{"compound": "4H-SiC", "system": "N_i–N_i pair, in its lowest form at each charge", "method": "DD-r2SCAN", "remark": "not checked against measurements", "relaxation volume of the defect with charge 0 [Å³]": 18.4, "biaxial strain coefficient of the formation energy, (001) plane, tensile strain positive, charge state q = 0 [meV/%]": -516, "lowest slope of formation energy vs. tensile strain among defect orientations, uniaxial stress along [100], charge 0 [meV/%]": -397, "strain derivative of the defect formation energy for uniaxial stress along [100] (tensile strain positive), charge state 0, maximum over defect orientations [meV/%]": -94}
{"compound": "unsupported (011) nanosheet comprising 8 cationic layers of m-Hf0.5Zr0.5O2 (P21/c)", "system": "Hf and Zr in alternate planes, with 3 HCl taken up on each face per 38 Å² cell", "method": "r2SCAN+rVV10", "remark": "not checked against measurements; some molecules are loosely bound and turn easily; sensitive to the arrangement of H", "out-of-plane distance between metal-ion layers 1 and 2, numbered from the termination with the higher vacuum level [Å]": 1.546, "out-of-plane distance between metal-ion layers 2 and 3, numbered from the termination with the higher vacuum level [Å]": 2.125, "out-of-plane distance between metal-ion layers 3 and 4, numbered from the termination with the higher vacuum level [Å]": 1.565, "out-of-plane distance between metal-ion layers 4 and 5, numbered from the termination with the higher vacuum level [Å]": 2.137, "out-of-plane distance between metal-ion layers 5 and 6, numbered from the termination with the higher vacuum level [Å]": 1.580, "out-of-plane distance between metal-ion layers 6 and 7, numbered from the termination with the higher vacuum level [Å]": 2.091}
{"compound": "beta-Si3N4", "space_group": "P6_3/m, #176", "system": "Rh_Si, charge 0, spin 1/2, about Cs symmetry, nucleus: N with 2 Si at 1.73 Å and 1 Rh at 2.00 Å, 2.0 Å from the atom with the most spin", "method": "PBEsol on HSE06 geometries", "isotropic hyperfine parameter A_iso of ¹⁴N [MHz]": 1.16, "¹⁴N dipolar HFCC A_dip (A∥ = A_iso + 2A_dip) [MHz]": 4.10, "¹⁴N quadrupole coupling constant e²qQ/h [MHz]": -2.91, "N↑ − N↓ in the atom's Voronoi cell [electrons]": 0.078}
{"compound": "Si(110):H (1 H per top Si)", "system": "etch step (*Si)(*SiH)2SiCl + Cl2(g) → (*SiH)2SiCl2 + *SiCl (Cl2 breaking the Si-Si back bond), 1.25 nm² cell", "method": "r2SCAN+rVV10", "remark": "not checked against measurements", "reaction energy from separated reactants to product [eV]": -2.45}
{"compound": "non-crystalline In–Ga–Zn oxide with [In]:[Ga]:[Zn] = 2:2:1", "system": "O atom (bonded to 2 In and 1 Zn; to 2 In and 2 Zn without the defect; 1.80 Å from the defect) at interstitial H (charge +1; as a hydroxyl; nearest metals In at 2.7 Å, Zn at 2.9 Å, In at 3.0 Å, Zn at 3.0 Å and In at 3.0 Å)", "method": "DFT (r2SCAN)", "remark": "such values missed their lab check; a learned potential made the glass; includes a lasting rearrangement of the glass", "¹⁷O C_Q [MHz]": 3.69, "asymmetry ηQ of the quadrupole coupling tensor": 0.48}
{"compound": "one Co adatom on free-standing monolayer 1T-PtSe2 with one Pt vacancy", "method": "rev-vdW-DF2 on r2SCAN+rVV10 geometries", "remark": "the same calculation in r2SCAN+rVV10 missed its lab check; the top is a crossing of two electronic states", "energy change from an adatom on the pristine sheet to the transition state for crossing the sheet [eV]": 0.06}
{"compound": "the reaction Al(N(CH3)2)I* → Al(N(CH3)2)* + I* on Al-terminated D023-ZrAl3(110)", "method": "harmonic transition-state theory on optB88-vdW//rev-vdW-DF2", "remark": "the same calculation in rev-vdW-DF2 missed its lab check on barriers", "log10(kf/s⁻¹) at 200 °C": 8.2, "log10(kf/s⁻¹) at 300 °C": 8.9, "log10(kf/s⁻¹) at 400 °C": 9.5, "log10 of the reverse rate constant in s⁻¹ at 300 °C, per site at unit coverages": 12.0}
{"compound": "amorphous SiO2 with Si-CH3 at a density of 4.1 nm⁻²", "system": "recoil ejection of Si(CH3) from the surface, kick along the outward normal to the group Si(CH3) as a whole, which has 3 Si-O bonds to the surface and whose Si lies 2.25 Å below the highest atom, 1.45 nm² cell at 0 K, one trajectory after a recoil of 30.63 eV, the departing fragment being the kicked atoms with any ligands that hung on them, less any that have broken away", "method": "r2SCAN molecular dynamics", "remark": "a learned potential made the glass", "force pulling the departing fragment back at t = 42.14 fs [eV/Å]": 7.20}
{"compound": "AlN", "space_group": "P63mc", "system": "Se on N's site at the threading mixed (a+c) dislocation, Burgers vector 1/3⟨11-23⟩, line along [0001], glide plane (1-100), lowest core structure found, one defect per 10.0 Å of line", "method": "DFT (r2SCAN)", "remark": "not checked against measurements", "+1/0 charge-state transition energy at the dislocation core, referenced to the bulk valence band edge [eV]": 2.02, "0/-1 charge-state transition energy at the dislocation core, referenced to the bulk valence band edge [eV]": 2.74, "charge transition level ε(+1/0) in the bulk, relative to the VBM [eV]": 4.60}
{"compound": "amorphous In-Ga-Zn oxide (In:Ga:Zn = 5:1:6)", "system": "O atom (bonded to 1 In, 1 Ga and 1 Zn; 3.77 Å from the defect) at an O vacancy (charge 0; the missing O was bonded to 2 In and 2 Zn; nearest metals In at 1.8 Å, In at 1.9 Å, Zn at 2.0 Å, Zn at 2.6 Å and Ga at 3.7 Å)", "method": "DFT (r2SCAN)", "remark": "not checked against measurements; a learned potential made the glass; with the core hole its sign may differ", "initial-state chemical shift of the O 1s binding energy from its mean in the defect-free film [eV]": -0.11, "initial-state O 1s core-level binding energy shift relative to the same atom in the defect-free structure [eV]": 0.02}
{"compound": "A-La2O3", "system": "N_O, net spin 0 μB at charge +7 and 1 μB at charge +6, in a metastable form at charge +6", "method": "DFT (r2SCAN)", "remark": "it has rearranged away from the named sites; one charge is never the lowest (negative U); an unsure charge correction; the carrier changes its orbital on the way; from an extrapolated curve; such barriers missed their lab check, and real ones can be far lower", "electron capture barrier Eb (classical, CCD, initial charge state q = +7) [eV]": 0.02}
{"compound": "MoO2I2 adsorbed on Mo(321) precovered with 12.6 NH per nm²", "system": "1.11 nm² cell", "method": "rev-vdW-DF2", "remark": "it may split as it lands", "nearest-neighbour distance from adsorbate Mo to surface Mo [Å]": 2.59, "shortest I-Mo distance (adsorbate I, surface Mo) [Å]": 2.88, "shortest O-Mo distance (adsorbate O, surface Mo) [Å]": 2.02, "max. Mo-I bond length (adsorbate) [Å]": 2.86, "max. Mo-O bond length (adsorbate) [Å]": 2.06}
{"compound": "one Cl atom replacing one O atom in amorphous Ga-Zn oxide (Ga:Zn atomic ratio 2:1)", "system": "at an O site originally bonded to Ga at 1.83 Å, Ga at 1.84 Å, Zn at 2.02 Å", "method": "DFT (r2SCAN)", "remark": "a learned potential made the glass; not checked against measurements; one site in one model; one of its charges may have a lower form; includes a lasting rearrangement of the glass", "transition level (+1/-1) below Ec [eV]": -0.42}
{"compound": "non-crystalline In–Ga–Zn oxide with [In]:[Ga]:[Zn] = 2:1:3", "system": "Zn atom (bonded to 4 O; to 5 O without the defect; 3.76 Å from the defect) at interstitial H (charge -1; as H on metal; nearest metals Zn at 1.6 Å, Zn at 1.7 Å, Zn at 2.8 Å, Zn at 2.8 Å and Ga at 3.0 Å)", "method": "HSE06 on r2SCAN geometries", "remark": "such values missed their lab check; a learned potential made the glass; usually not the lowest form at this charge", "nuclear quadrupole coupling constant C_Q of ⁶⁷Zn [MHz]": -34.6}
{"compound": "CH3NH* → CH3N* + H* on Al/Cu-terminated η2-CuAl(001) (axes b < c < a)", "method": "harmonic transition-state theory on RPBE//rev-vdW-DF2", "log10(kf/s⁻¹) at 200 °C": -0.4, "log10(kf/s⁻¹) at 300 °C": 2.1, "log10(kf/s⁻¹) at 400 °C": 3.8, "log10 of the reverse rate constant in s⁻¹ at 300 °C, per site at unit coverages": 6.6}
{"compound": "N at the fcc Au Σ5 (310)[001] symmetric tilt GB", "system": "one solute atom per 0.54 nm²", "method": "DFT (r2SCAN)", "remark": "only its sign was checked against measurements", "ΔW_sep per solute atom (Rice-Wang), solute at the most stable site of either fracture surface, negative for embrittlement [eV]": -0.65, "segregation-induced change in ideal work of fracture per unit area, solute at its most stable site on either fracture surface [J/m2]": -0.19}